At the vdW-DF-cx level, BaIrSi (No. 129) shows an average volume per atom of 26.4 Å^3/atom.
At the r²SCAN level, RbBaSbO4 (Pnma) shows a formation energy per atom of -2.10 eV atom⁻¹.
According to r²SCAN, BiK2NbO6 (No. 195) has a net spin moment of 0.00 μB per atom.
At the HSE06+D3 level, Cd2Li4Se7Si2Te (No. 6) shows an average volume per atom of 23.3 Å^3/atom.